Calculated properties

Pd₅HfGe (space group P4/mmm, tetragonal) was studied in r2SCAN meta-GGA, where its density equals 11.61 g/cm³, its energy above competing phases equals -13 meV/atom, its cohesive energy equals 5.13 eV/atom and its states at Fermi level equals 0.20 per eV per atom. HfNi₂Sb (space group P6₃/mmc, hexagonal) was studied in r2SCAN meta-GGA, where its density equals 11.15 g/cm³, its energy above competing phases equals 50 meV/atom, its cohesive energy equals 5.09 eV/atom and its states at Fermi level equals 0.66 per eV per atom. Within r2SCAN meta-GGA, Sc₄BS₃ (space group R-3m, rhombohedral) is found to have a density of 3.47 g/cm³, an energy above competing phases of 131 meV/atom, a cohesive energy of 5.57 eV/atom and a states at Fermi level of 0.46 per eV per atom. IrRuSc₂ (space group Fm-3m, cubic) was studied in r2SCAN meta-GGA, where its density equals 9.71 g/cm³, its energy above competing phases equals -11 meV/atom, its cohesive energy equals 6.26 eV/atom and its states at Fermi level equals 0.46 per eV per atom. CaRu2Ge2 (space group I4/mmm) was studied in r2SCAN meta-GGA, where its density equals 7.12 g/cm³, its energy above competing phases equals -78 meV/atom, its cohesive energy equals 5.04 eV/atom and its states at Fermi level equals 0.38 per eV per atom. ordered AgCd₀.₅Zn₁.₅GaS₄ (space group P1, triclinic) was studied in r2SCAN meta-GGA, where its density equals 4.50 g/cm³, its energy above competing phases equals 8 meV/atom and its cohesive energy equals 3.31 eV/atom. Within r2SCAN meta-GGA, Cr2TiS4 (space group C2/m) is found to have a density of 3.79 g/cm³, an energy above competing phases of 10 meV/atom, a cohesive energy of 4.58 eV/atom and a states at Fermi level of 0.17 per eV per atom. Experiment gives MoF6 (Pnma) a density of 3.393 g/cm³ (orthorhombic, 173.83 K). Within r2SCAN+rVV10, MoF6 (space group Pnma) is found to have a density of 3.72 g/cm³, an energy above competing phases of -379 meV/atom and a cohesive energy of 4.32 eV/atom.